Compound	Symmetry	Theory	Bulk modulus [GPa]
V2TiO6	Cm, No. 8	r2SCAN+U	151
Sc5O5N	Cm, No. 8	r²SCAN	166
Ag2MgSiSeS3	Cm	r²SCAN	60
Ga5As3Se3	Pmm2, No. 25	r2SCAN+rVV10	54
Ti3C2N	Immm	r²SCAN	276
Au3InBi2	Cmcm	r2SCAN+rVV10	89
Cd4TeS3	R3m, No. 160	r2SCAN+rVV10	56
V3ZnO7	Pnma, No. 62	r2SCAN+U	81
GaV5C2	Immm, No. 71	r²SCAN	230
Mg5ZnN4	Pmmn	r2SCAN+rVV10	125
Nb5S4	I4/m, No. 87	r²SCAN	143
Li2PbGeS4	I-42m	r2SCAN+rVV10	48
Al2Y5O2	Imma, No. 74	GGA-PBEsol	75
Sr5V3O12Cl	P63/m	r²SCAN	62
NaFeSnO4	Pmc21	r2SCAN+U	139
Sn4Pd2Ni	R-3m, No. 166	r²SCAN	106